Computed values

HSE06 run on potassium trifluorochromate(II) in Pnma finished: HSE06 main Raman peak position in the region above 50 cm⁻¹ = 468 cm-1, Raman scattering efficiency of the strongest peak above 50 cm⁻¹ (HSE06) = 62.3 10⁻⁹ per cm and steradian, total Raman scattering efficiency above 50 cm⁻¹ (HSE06, LO modes excluded) = 85.9 10⁻⁹ per cm and steradian, area of the most intense Raman band as a percentage of the total spectral area (HSE06) = 73 %, highest zone-centre vibrational wavenumber from HSE06, excluding the LO shift = 519 cm-1
HSE06 run on RbPrSe4 in P4/nbm finished: HSE06 main Raman peak position in the region above 50 cm⁻¹ = 269 cm-1, Raman scattering efficiency of the strongest peak above 50 cm⁻¹ (HSE06) = 3527.7 10⁻⁹ per cm and steradian, total Raman scattering efficiency above 50 cm⁻¹ (HSE06, LO modes excluded) = 5732.6 10⁻⁹ per cm and steradian, area of the most intense Raman band as a percentage of the total spectral area (HSE06) = 62 %, highest zone-centre vibrational wavenumber from HSE06, excluding the LO shift = 276 cm-1